Calculated properties

interstitial N at the (111) twin boundary in NiSi with the MnP structure, lowest-energy interstitial site, one solute atom per 1.14 nm²; DFT (r2SCAN) (remark: not checked against measurements); segregation energy from an interstitial site in bulk NiSi (negative if bound) -1.10 eV